| Formula | Symmetry | Theory | Remark | Heat of formation [eV per atom] |
|---|---|---|---|---|
| MgPb₂S₄Sn | Pmm2 | PET-MAD-S 1.6 (machine-learned potential) | - | -0.82 |
| NbMn | Pm-3m | PBEsol | - | -0.15 |
| ordered AlP₀.₅As₀.₅ | R3m | PET-MAD-S 1.6+D3(BJ) (machine-learned potential) | - | -0.65 |
| SnTi₂ | P6₃/mmc | r2SCAN+SOC | - | -0.38 |
| InNbTi₂ | P4/mmm | HSE06 | doubtful: it includes the strain energy of another functional's geometry | -0.18 |
| ordered Sn₀.₅Ge₀.₅S₀.₅Te₀.₅ | Cm | BLYP | doubtful: it includes the strain energy of another functional's geometry | -0.14 |
| MgYIr2Ge2 | P-3m1 | SevenNet-0 (machine-learned potential) | - | -0.71 |
| Ga3AlP2Sb2 | Amm2 | r2SCAN+D3(BJ)-ATM | doubtful: it includes the strain energy of another functional's geometry | -0.32 |